Computed values

KNaSi2 (I41/acd) | r2SCAN | mean atomic volume 27 Å^3/atom